First-principles data

Fe2 adsorbed on single-layer 1T-HfS2 (energetically best arrangement flat on the substrate) was studied in r2SCAN+rVV10, where its minimum Fe–Fe distance within the cluster equals 2.30 Å, its shortest distance to a surface S atom equals 2.19 Å, its qB(cluster) equals 1.02 e, its net Hirshfeld spin moment of the cluster equals 5.0 μB and its cluster–substrate binding energy excluding the relaxation of the detached cluster (positive = bound) equals 4.38 eV. an O vacancy near the interface of HfO2/SiO2 on Si0.75Ge0.25(001) strained to Si (0.7 Å into the amorphous SiO2 from interface 1, the upper (001) face of Si0.75Ge0.25 against SiO2, total charge 0, reaction: Si-Si + HF → Si-F + H-Si) was studied in r2SCAN+rVV10 (remark: one path at one site in one model; not checked against measurements), where its forward activation energy equals 1.09 eV.